Compound & Space group & Case & Method & Result \\
\hline
EuCdPb(11-20) slab & No. 186 & 7.5 Å thick layer & r²SCAN & net spin moment 2.35 μB/atom \\
HgCd$_2$(001) slab & No. 139 & 4.3 Å thick layer & CHGNet 0.3.0 (machine-learned potential) & surface formation energy 0.19 J m-2 \\